{"compound": "Sc2GaAlO6", "space_group": "Cm", "method": "SevenNet-l3i5+D3(BJ) (machine-learned potential)", "lowest optical-branch frequency at the BZ center (negative for an imaginary mode) [1/cm]": 67.72}
{"compound": "WMoS4", "system": "two-dimensional crystal, uniaxial ΔL/L_0 = +1.5% along the in-plane direction orthogonal to a shortest lattice vector", "method": "HSE06@PBE", "VBM depth below vacuum [eV]": 6.00}
{"compound": "WTeO3Se3", "space_group": "Cmm2, orthorhombic", "method": "DFT-LDA", "volume per atom [Å3/atom]": 25.2}
{"compound": "TaSi2", "space_group": "Fddd, orthorhombic", "experimental value": "TaSi2 (hexagonal, P6222): density 9.14 g/cm³ (theoretical density)", "method": "GGA-PBEsol", "lattice parameter along the a axis [Å]": 4.764, "unit-cell parameter b [Å]": 8.393, "unit cell dimension c [Å]": 8.659, "volumetric mass density [g cm⁻³]": 9.098, "mean NN distance [Å]": 2.543, "shortest interatomic distance involving Ta [Å]": 2.602}